When a missing silicon atom in pabstite (BaSnSi₃O₉) is calculated with r²SCAN with HSE06 band edges, the unpaired electron number in the q = -4 state is 0.00.